W2C [Pnma]
functional: DFT-r2SCAN
mean density of states in a window of roughly ±0.4 eV centred on E_F: 0.438 states/eV per atom

Ag5SbO4S [P4/nmm]
functional: TM
mean density of states in a window of roughly ±0.4 eV centred on E_F: 0.137 states/eV per atom

hexagonal Zr3Ru3Si2Ge [#189], P-62m-ordered, unlike-pair fraction 42%
functional: DFT-HSE06
mean density of states in a window of roughly ±0.4 eV centred on E_F: 0.350 states/eV per atom

orthorhombic SrFeN2 [#64], +2.25% isotropic strain within the (100) plane
functional: vdW-DF-cx
mean density of states in a window of roughly ±0.4 eV centred on E_F: 0.617 states/eV per atom

Mo2CrRuN4 [P3m1], P3m1 order with 4% unlike pairs
functional: rMS-RPBEl
mean density of states in a window of roughly ±0.4 eV centred on E_F: 0.578 states/eV per atom

orthorhombic CaNi2Pd2In6 [#38]
functional: DFT-HSE06
mean density of states in a window of roughly ±0.4 eV centred on E_F: 0.336 states/eV per atom

monoclinic HfTaTi2O8 [#12], with the lattice vectors of HfTaNb2O8
functional: DFT-r2SCAN
mean density of states in a window of roughly ±0.4 eV centred on E_F: 0.261 states/eV per atom
DOS spin polarization near E_F: 78.42 %
largest single-site spin moment (m_max): 0.440 Bohr magnetons

Al5GaAs5Se [P1]
functional: DFT-HSE06
mean density of states in a window of roughly ±0.4 eV centred on E_F: 0.243 states/eV per atom

monoclinic Sc3CoRh2Pt6 [#12], -2.4% isotropic strain within the (001) plane
functional: BEEF-vdW
mean density of states in a window of roughly ±0.4 eV centred on E_F: 0.822 states/eV per atom
DOS spin polarization near E_F: -16.39 %
largest single-site spin moment (m_max): 1.574 Bohr magnetons

AgAu5In4Sb4 [P-1]
functional: DFT-PBEsol
mean density of states in a window of roughly ±0.4 eV centred on E_F: 0.380 states/eV per atom

orthorhombic La3Rh2ZnGa2 [#44]
functional: HSE12s
mean density of states in a window of roughly ±0.4 eV centred on E_F: 0.619 states/eV per atom

Ta2Sn2S7Se [P3m1], +4.5% shear strain between [11-20] and [1-100]
functional: optB88-vdW
mean density of states in a window of roughly ±0.4 eV centred on E_F: 0.317 states/eV per atom